Relaxed structures from a DFT study of IrH(PF3)4 adsorbed on Ir(111) precovered with 3.7 N per nm²

They can include metastable forms and reference structures, such as a clean host or a free molecule. Learned potentials proposed many of the starting structures, and made any amorphous part.

A slab (F12HIr151N6P4), relaxed in rev-vdW-DF2 with the first 100 atoms held:
174
Lattice="13.643 0 0 -6.8215 11.8152 0 0 0 32.5" pbc="T T F"
Ir 1.364 0.788 6
Ir 4.093 0.788 6
Ir 6.821 0.788 6
Ir 9.55 0.788 6
Ir 12.279 0.788 6
Ir 0 3.151 6
Ir 2.729 3.151 6
Ir 5.457 3.151 6
Ir 8.186 3.151 6
Ir 10.914 3.151 6
Ir -1.364 5.514 6
Ir 1.364 5.514 6
Ir 4.093 5.514 6
Ir 6.822 5.514 6
Ir 9.55 5.514 6
Ir -2.729 7.877 6
Ir 0 7.877 6
Ir 2.729 7.877 6
Ir 5.457 7.877 6
Ir 8.186 7.877 6
Ir -4.093 10.24 6
Ir -1.364 10.24 6
Ir 1.364 10.24 6
Ir 4.093 10.24 6
Ir 6.822 10.24 6
Ir 0 0 8.228
Ir 2.729 0 8.228
Ir 5.457 0 8.228
Ir 8.186 0 8.228
Ir 10.914 0 8.228
Ir -1.364 2.363 8.228
Ir 1.364 2.363 8.228
Ir 4.093 2.363 8.228
Ir 6.822 2.363 8.228
Ir 9.55 2.363 8.228
Ir -2.729 4.726 8.228
Ir 0 4.726 8.228
Ir 2.729 4.726 8.228
Ir 5.457 4.726 8.228
Ir 8.186 4.726 8.228
Ir -4.093 7.089 8.228
Ir -1.364 7.089 8.228
Ir 1.364 7.089 8.228
Ir 4.093 7.089 8.228
Ir 6.821 7.089 8.228
Ir -5.457 9.452 8.228
Ir -2.729 9.452 8.228
Ir 0 9.452 8.228
Ir 2.729 9.452 8.228
Ir 5.457 9.452 8.228
Ir 0 1.575 10.456
Ir 2.729 1.575 10.456
Ir 5.457 1.575 10.456
Ir 8.186 1.575 10.456
Ir 10.914 1.575 10.456
Ir -1.364 3.938 10.456
Ir 1.364 3.938 10.456
Ir 4.093 3.938 10.456
Ir 6.822 3.938 10.456
Ir 9.55 3.938 10.456
Ir -2.729 6.301 10.456
Ir 0 6.301 10.456
Ir 2.729 6.301 10.456
Ir 5.457 6.301 10.456
Ir 8.186 6.301 10.456
Ir -4.093 8.665 10.456
Ir -1.364 8.665 10.456
Ir 1.364 8.665 10.456
Ir 4.093 8.665 10.456
Ir 6.821 8.665 10.456
Ir -5.457 11.027 10.456
Ir -2.729 11.027 10.456
Ir 0 11.027 10.456
Ir 2.729 11.027 10.456
Ir 5.457 11.027 10.456
Ir 1.364 0.788 12.684
Ir 4.093 0.788 12.684
Ir 6.821 0.788 12.684
Ir 9.55 0.788 12.684
Ir 12.279 0.788 12.684
Ir 0 3.151 12.684
Ir 2.729 3.151 12.684
Ir 5.457 3.151 12.684
Ir 8.186 3.151 12.684
Ir 10.914 3.151 12.684
Ir -1.364 5.514 12.684
Ir 1.364 5.514 12.684
Ir 4.093 5.514 12.684
Ir 6.822 5.514 12.684
Ir 9.55 5.514 12.684
Ir -2.729 7.877 12.684
Ir 0 7.877 12.684
Ir 2.729 7.877 12.684
Ir 5.457 7.877 12.684
Ir 8.186 7.877 12.684
Ir -4.093 10.24 12.684
Ir -1.364 10.24 12.684
Ir 1.364 10.24 12.684
Ir 4.093 10.24 12.684
Ir 6.822 10.24 12.684
Ir 2.728 0.003 14.845
Ir 9.549 2.366 14.85
Ir 0 4.726 14.846
Ir 5.455 4.726 14.845
Ir -0.003 9.452 14.85
Ir -1.369 2.374 14.903
Ir 1.362 2.361 14.918
Ir 4.096 2.361 14.914
Ir 6.826 2.372 14.901
Ir -2.723 4.718 14.916
Ir 2.729 4.729 14.918
Ir 8.18 4.721 14.916
Ir -4.093 7.089 14.871
Ir -1.355 7.088 14.916
Ir 1.352 7.087 14.903
Ir 4.105 7.087 14.902
Ir 6.812 7.087 14.915
Ir -5.46 9.462 14.915
Ir -2.727 9.46 14.916
Ir 2.727 9.457 14.911
Ir 5.46 9.451 14.85
Ir -6.814 11.805 14.902
Ir -1.37 11.807 14.901
Ir 1.368 11.813 14.911
Ir 4.088 11.814 14.911
Ir -0.043 1.552 17.073
Ir 5.5 1.551 17.072
Ir -1.381 3.937 17.144
Ir 6.838 3.932 17.144
Ir -2.77 6.325 17.082
Ir -0.007 6.317 17.143
Ir 2.727 6.35 17.073
Ir 5.46 6.317 17.145
Ir 8.223 6.325 17.081
Ir -4.095 8.621 17.081
Ir 4.051 8.631 17.149
Ir -5.469 11.018 17.145
Ir -2.715 11.016 17.144
Ir 2.729 11.027 17.075
Ir 5.465 11.08 17.15
Ir 2.727 1.635 17.166
Ir 8.133 1.562 17.153
Ir 10.967 1.556 17.158
Ir 1.419 3.907 17.163
Ir 4.04 3.909 17.166
Ir 9.547 3.997 17.152
Ir -1.416 8.637 17.152
Ir 1.408 8.628 17.157
Ir 6.875 8.634 17.158
Ir -0.016 11.08 17.153
N 9.554 2.356 18.237
N 0.008 9.452 18.237
N 5.456 9.452 18.235
N 2.732 0.011 18.26
N 0.016 4.717 18.258
N 5.449 4.718 18.26
H 2.687 11.013 19.861
F 7.532 1.697 20.564
F 11.478 1.7 20.612
F 1.49 8.043 20.598
F 3.852 8.056 20.564
F -0.481 11.472 20.581
F 5.832 11.466 20.6
P 7.574 0.31 21.312
P 11.423 0.302 21.338
P 2.678 8.787 21.319
Ir 2.674 11.009 21.521
F 6.837 0.75 22.639
F 2.699 7.932 22.647
F 12.158 0.717 22.673
P 2.655 11.004 23.772
F 9.471 0.562 24.528
F 1.457 10.317 24.514
F 3.838 10.315 24.534
